NiPt2Pd3Si2Ge (Pm, no. 6) | DFT-r2SCAN | mean density of states in a window of roughly ±0.4 eV centred on EF: 0.236 states/eV per atom | ΔE_mix vs. Pm Pd3Pt2NiGe3 and Pm Pd3Pt2NiSi3: -13.20 meV per atom
AlB2-type NbB2 (P6/mmm), Ti substituting for Nb, 1 in 8 | DFT-r2SCAN | mean density of states in a window of roughly ±0.4 eV centred on EF: 0.308 states/eV per atom
ZnSiP2 (R3m, no. 160) | DFT-PBEsol | mean density of states in a window of roughly ±0.4 eV centred on EF: 0.161 states/eV per atom
Pt3TiSSe7 (Pm, no. 6) | PBE+D3(BJ) | mean density of states in a window of roughly ±0.4 eV centred on EF: 0.259 states/eV per atom
Ti5Ge3 (P6_3/mcm, no. 193), neutral interstitial titanium (Ti_i), 32-atom cell | DFT-PBE | mean density of states in a window of roughly ±0.4 eV centred on EF: 0.791 states/eV per atom
Cu2Cd5 (P63/mmc), neutral Cu vacancy (12-fold site), 28-atom cell | DFT-r2SCAN | mean density of states in a window of roughly ±0.4 eV centred on EF: 0.265 states/eV per atom
Al2Cu (Cmmm, no. 65), neutral copper vacancy (V_Cu), 36-atom cell | DFT-PBE | mean density of states in a window of roughly ±0.4 eV centred on EF: 0.355 states/eV per atom
TaNb2VO8 (Cmm2, no. 35), neutral niobium vacancy (Vac_Nb) (site 2 of 2), 24-atom cell | DFT-r2SCAN | mean density of states in a window of roughly ±0.4 eV centred on EF: 0.201 states/eV per atom | spin polarization near the Fermi level: 78.77 % | net spin magnetization integrated over the cell: 3 Bohr magnetons | maximum local spin moment: 1.175 Bohr magnetons
MoHfN2 (P-6m2, no. 187) | DFT-PBE | mean density of states in a window of roughly ±0.4 eV centred on EF: 0.571 states/eV per atom
Al7Mo (Pm-3), neutral C interstitial, 32-atom cell | optB86b-vdW | mean density of states in a window of roughly ±0.4 eV centred on EF: 0.256 states/eV per atom
CuNi (Pm-3m, no. 221), germanium replacing copper (Ge_Cu), 25% Ge | DFT-PBE | mean density of states in a window of roughly ±0.4 eV centred on EF: 0.661 states/eV per atom
cubic SnNb3, neutral interstitial nitrogen atom (N_i), 32-atom cell | DFT-r2SCAN (remark: doubtful) | mean density of states in a window of roughly ±0.4 eV centred on EF: 0.828 states/eV per atom
LaAuGe (P63mc) | DFT-r2SCAN | mean density of states in a window of roughly ±0.4 eV centred on EF: 0.254 states/eV per atom
PbSi4CGe4 (Imm2, no. 44), antimony replacing germanium (Sb_Ge) (site 1 of 4), 25% Sb | DFT-r2SCAN (remark: doubtful) | mean density of states in a window of roughly ±0.4 eV centred on EF: 0.199 states/eV per atom
Si3C2 (R-3m, no. 166), neutral carbon-on-silicon antisite defect (C_Si) (next to 1 C), 40-atom cell | r²SCAN+rVV10 | mean density of states in a window of roughly ±0.4 eV centred on EF: 0.107 states/eV per atom
Cu4WTi (F-43m, no. 216) | DFT-PBEsol | mean density of states in a window of roughly ±0.4 eV centred on EF: 1.183 states/eV per atom | spin polarization near the Fermi level: -7.88 % | maximum local spin moment: 0.469 Bohr magnetons